DFT results

* Si vacancy near the interface of nitrided SiO2 on the polar faces of 4H-SiC, 3.8 Å into the 4H-SiC from interface 2, the C face, (000-1), of 4H-SiC against nitrided SiO2, at a site bonded to 4 C: HSE (remark: one site in one model; the defect moves or rebonds away from this site; its rebonding leaves an atom further out short of a bond; this method missed its lab check) vertical level above valence band of 4H-SiC (charge +2 to +1) 1.58 eV, relaxation energy after the vertical transition (charge +2 to +1) 0.36 eV, vertical level above valence band of 4H-SiC (charge +1 to +2) 0.85 eV, relaxation energy after the vertical transition (charge +1 to +2) 0.37 eV, mass-weighted displacement ΔQ between the charge states (+2/+1) 0.7 amu^½ Å